{"compound": "Cu₂ZnAl₂", "space_group": "No. 59", "method": "r²SCAN", "elastic tensor component C11 [GPa]": 213, "elastic tensor component C12 [GPa]": 39.9, "elastic tensor component C13 [GPa]": 80.6, "elastic tensor component C22 [GPa]": 206, "elastic tensor component C23 [GPa]": 95.2, "elastic tensor component C33 [GPa]": 182}